Computed values

Crystal & Space group & System & Theory & WF [eV] & experimental value \\
\hline
tetragonal Ag2 Cu7 & I4/mmm & (101) facet, t$_{film}$ = 10.9 Å & DFT (PBEsol) & 4.49 & - \\
Pd2 Sn1 Ti1 & - & film with its surfaces parallel to the (110) planes, approx. thickness 9 Å, Ni instead of the outermost Pd & DFT (r2SCAN) & 4.38 & - \\
tetragonal C4 Mo1 Ti4 & I4/m & (001) facet, t$_{film}$ = 8.6 Å & DFT (r2SCAN) & 3.99 & - \\
tetragonal Ga1 Ge1 Ir2 La1 & P4/nmm & (100) facet, t$_{film}$ = 10.5 Å & hybrid DFT (HSE06) & 3.72 & - \\
elemental rhodium & - & film with its surfaces parallel to the (001) planes, approx. thickness 9 Å, Ni instead of the outermost Rh & DFT (PBEsol) & 4.85 & - \\
HfNiGa & P-62m & (10-10) surface, 5.9 Å film & r2SCAN+SOC & 4.09 & - \\
Ni2AuCu & P4mm & (110) surface, 3.8 Å film & WC & 4.90 & - \\
monoclinic disilicon carbide & P2/m & (110) facet, t$_{film}$ = 7.7 Å & SCAN+rVV10 & 4.51 & - \\
TaNi2Al3 & P4/mmm & (110) surface, 4.0 Å film & HISS+SOC & 4.45 & - \\
tetragonal tantalum diboride & I4$_1$/amd & (100) facet, t$_{film}$ = 6.4 Å & BEEF-vdW & 5.40 & TaB2 (P6/mmm): work function 4.06 eV (extrapolated to 0 K from linear high-temperature dependence) \\
cubic Al1 Mn1 Rh2 & Fm-3m & (110) facet, t$_{film}$ = 8.4 Å & HISS & 4.52 & - \\
trigonal ordered Sn$_{0.5}$Ge$_{1.5}$C & P3m1 & (11-20) facet, t$_{film}$ = 7.2 Å & hybrid DFT (HSE06) & 4.75 & - \\